Crystal, Space group, Theory, Remark, Formation energy [eV/atom]
TiGeN2O, "Cc, no. 9", MACE-MPA-0 (machine-learned potential), -, -1.23
potassium sodium yttrium iodide (K2NaYI6), "R3, no. 146", PBEsol, -, -1.59
AgMgSn intermetallic, "I4mm, no. 107", BEEF-vdW, -, -0.07
TlIn4I2Br3, "Imm2, no. 44", PET-MAD-S 1.6 (machine-learned potential), -, -0.78
Pb5Te3SSe, Cm, r2SCAN, -, -0.56
TiVW2 intermetallic, "F-43m, no. 216", PET-OMAD-S (machine-learned potential), -, -0.05
Co2NiFe3 intermetallic, "C2/m, no. 12", PBEsol, -, 0.02
ZrTa5, Cmmm, HSE06, doubtful: it includes the strain energy of another functional's geometry, 0.09